First-principles data

Calculations on tetragonal Ti3MnPd4 intermetallic (space group P4/mmm) (-0.8% equibiaxial strain in (001)) with r2SCAN yield a mean atomic volume of 14.7 Å³/atom.